DFT results

r²SCAN gives a thulium contact to indium phosphide (110) an interfacial energy of -3.82 J m-2.
r²SCAN+rVV10 with HSE06 band edges gives the rhombohedral lanthanum aluminate (11-20)/gadolinium stannate (110) interface (remark: 4f levels left out) a barrier height for holes going from LaAlO₃ to Gd₂Sn₂O₇ of 1.09 eV and a barrier height for electrons going from Gd₂Sn₂O₇ to LaAlO₃ of 1.78 eV.
r²SCAN+rVV10 gives Pm-3m ZrRu(110) on Pm-3m FeCo(110) an interface separation energy of 4.31 J m-2, a minimum atom–atom distance between film and substrate of 2.57 Å and a Φ(ZrRu) − Φ(FeCo) of -0.74 eV.
r²SCAN+rVV10 gives P42/mnm IrO2(110) on Fm-3m MgO(100) a minimum atom–atom distance between film and substrate of 2.04 Å and an interface dipole (ID) of 1.92 eV.
r²SCAN+rVV10 gives the rhombohedral indium monoselenide (0001)/calcium magnesium nitride (0001) interface an interface separation energy of 0.41 J m-2, a minimum atom–atom distance between film and substrate of 2.95 Å and an interface dipole (ID) of 0.95 eV.
r²SCAN+rVV10 predicts that a CuPd(110)/scandium nitride (001) stack (remark: this method failed its lab check) has a work of interfacial separation per unit area of 1.81 J m-2, a min(W_sep, 2γ_metal) of 1.81 J m-2 and a contact angle of 94 deg.
r²SCAN with HSE06 band edges predicts that Ni3Sn4 on AlN(10-10) (remark: this method failed its lab check) has a φBn of 2.77 eV and a φBp of 2.84 eV.
r²SCAN gives an amorphous HfO₁.₇₁N₀.₁₉ gate dielectric on InGaAs₂ (remark: a learned potential made the glass; this method failed its lab check) an insulator mass density ρ of 9.211 g/cm^3 and a relative permittivity of the insulating film at optical frequencies of 4.431.
r²SCAN+rVV10 gives I-42m Ag2BaGeS4(001) on P21/c HfO2(11-1) an interface separation energy of 0.55 J m-2, a minimum atom–atom distance between film and substrate of 2.34 Å and an interface dipole (ID) of 0.18 eV.
r²SCAN+rVV10 with HSE06 band edges predicts that the tin diselenide/tungsten ditelluride vdW heterojunction (remark: unreliable, as it has next to no gap; this method failed a lab check: barrier for holes) has a barrier height for holes going from WTe₂ to SnSe₂ of 1.459 eV.
a dielectric-dependent hybrid + SOC gives the KTa₀.₇₅Nb₀.₂₅O₃/lead titanate heterojunction on a (001) KTa₀.₇₅Nb₀.₂₅O₃ substrate (remark: this method failed a lab check: barrier for electrons) a barrier height for electrons going from KTa₀.₇₅Nb₀.₂₅O₃ to PbTiO₃ of 0.046 eV.
r²SCAN+rVV10 predicts that the tantalum nitride (10-10) (P-62m)/Ba₄Ta₂O₉(0001) interface has a minimum atom–atom distance between film and substrate of 2.04 Å.
r²SCAN+rVV10 gives F-43m GaP(110) on Fd-3m Ge(110) a barrier height for holes going from GaP to Ge of -1.03 eV. When the interface of Ge with GaP is measured, the valence band offset is 0.8 eV (in size, photoemission).
r²SCAN+rVV10 with HSE06 band edges predicts that I4/mmm KAgO(110) on Cmcm La3TaO7(110) has a barrier height for holes going from KAgO to La₃TaO₇ of 0.12 eV and a barrier height for electrons going from La₃TaO₇ to KAgO of -1.85 eV.
r²SCAN+rVV10 with HSE06 band edges predicts that Gd₂BiO₂(001) on top of tin selenide (010) (Cmcm) (remark: this method failed a lab check: a barrier's change between two metals on one substrate; 4f levels left out) has a φBn of -0.21 eV and a φBp of 0.69 eV.
r²SCAN+rVV10 gives the copper(111)/Ta₅N₆(0001) interface an interface separation energy of 2.71 J m-2, a minimum atom–atom distance between film and substrate of 2.68 Å and a Φ(Cu) − Φ(Ta₅N₆) of 0.81 eV.